{"formula": "Cd3AsI3", "sg": "#6", "case": "Ge-on-As substitution, 1 of 4 replaced", "xc": "GGA-PBEsol", "calculated maximum bandgap in the neighbourhood of the Fermi energy [eV]": 0.346, "calculated energy separation between the highest filled and lowest empty states [eV]": 0.000}
{"formula": "SiO2", "sg": "#36", "xc": "LDA", "calculated maximum bandgap in the neighbourhood of the Fermi energy [eV]": 5.430, "calculated energy separation between the highest filled and lowest empty states [eV]": 5.430, "experiment": "SiO2 (hexagonal, P3121): band gap = 8.9 eV (direct)"}
{"formula": "YRhH6", "sg": "#166", "xc": "HSE", "calculated maximum bandgap in the neighbourhood of the Fermi energy [eV]": 1.828, "calculated energy separation between the highest filled and lowest empty states [eV]": 1.828}
{"formula": "MoWO6", "sg": "#99", "case": "neutral F interstitial, simulation box of 32 atoms", "xc": "r²SCAN", "calculated maximum bandgap in the neighbourhood of the Fermi energy [eV]": 0.983, "calculated energy separation between the highest filled and lowest empty states [eV]": 0.129}